* Bi<sub>2</sub>O<sub>6</sub>Ru [P-1, No. 2], (211) face: r2SCAN surface formation energy 0.76 J m⁻²
* FO<sub>8</sub>PV<sub>4</sub> [P4/n, No. 85]: r2SCAN+U mean atomic volume 12.1 Å³ per atom
* In<sub>2</sub>SiTe<sub>5</sub> [C2, No. 5]: r2SCAN+rVV10 volumetric mass density 5.39 g/cc, energy above the convex hull of competing phases 58 meV/atom, cohesive energy per atom 3.09 eV atom⁻¹
* VO(NO3)2 [I4/mcm]: r2SCAN+U+rVV10 maximum local magnetic moment 0.80 μ_B, J<sub>s</sub> 0.00 T, energy of the lowest non-ferromagnetic order relative to the ferromagnetic state -1 meV per magnetic atom
* Ca<sub>6</sub>Mn<sub>7</sub>NaTe<sub>14</sub> [P2/c, No. 13]: r2SCAN volumetric mass density 4.51 g/cc, energy above the convex hull of competing phases 92 meV/atom, cohesive energy per atom 3.53 eV atom⁻¹, DOS(E<sub>F</sub>) 0.31 per eV per atom
* monoclinic ScNi2ErO5 [P2_1/c]: r2SCAN+U (remark: 4f moments left out) maximum local magnetic moment 1.68 μ_B, J<sub>s</sub> 0.00 T, energy of the lowest non-ferromagnetic order relative to the ferromagnetic state -46 meV per magnetic atom
* Nb2C [Pnma]: r2SCAN shear modulus 127 GPa, Young's modulus 323 GPa
* CTaTi<sub>3</sub> [C2/m, No. 12]: r2SCAN mean atomic volume 15.1 Å³ per atom
* larnite (Ca<sub>2</sub>O<sub>4</sub>Si): HSE06 theoretical band gap 6.65 eV
* Bi<sub>2</sub>FeO<sub>5</sub> [P2<sub>1</sub>, No. 4]: r2SCAN+U+rVV10 theoretical smallest direct gap 1.63 eV
* Sr3MnO5 [P4/mmm]: r2SCAN+U E<sub>form</sub> -2.78 eV atom⁻¹
* ZnSiO3 [P63/mmc]: HSE06 theoretical band gap 4.15 eV